Simulation summary

Within r²SCAN, Sc5MgP6 [C2/m] is found to have a mean imaginary dielectric constant ε₂ due to interband transitions at wavelengths of 800 to 2500 nm of 13.